gadolinium-doped HfO2 in the polar Pca2_1 phase, Gd on 6.25% of cation sites with compensating V_O on 1.56% of O sites ((001) film at 0% biaxial strain, one quasi-random Hf30Gd2O63 cell, uniform polarization reversal through the tetragonal structure) was studied in PBEsol (remark: the same calculation in r2SCAN+rVV10 missed its lab check; real films switch at far lower fields), where its intrinsic coercive field from the maximum slope of the switching path, forward equals 14.1 MV/cm and its intrinsic coercive field for backward switching, from the steepest slope of the energy path equals 11.7 MV/cm.